DFT results

At the DFT-r2SCAN level, KTlS3 (space group Cmc2_1, orthorhombic) (remark: doubtful) shows a mean high-frequency relative permittivity of 5.896 and a long-wavelength refractive index n∞ averaged over polarisation directions of 2.428.
According to GFN1-xTB (tight binding), CGe3 (space group P-4m2, tetragonal) has a GH of 46.65 GPa, a polycrystalline Young's modulus (Hill) of 120.4 GPa, a second-order elastic constant C11 of 162.9 GPa, a second-order elastic constant C12 of 57.74 GPa, a second-order elastic constant C13 of 66.80 GPa and a second-order elastic constant C33 of 152.0 GPa.